Calculated properties

Q: What does hybrid DFT (HSE06) give for Hg1 Mg1 Se3 Zn1 [Cm, #8]?
A: The theoretical direct gap E_g,dir is 1.738 eV.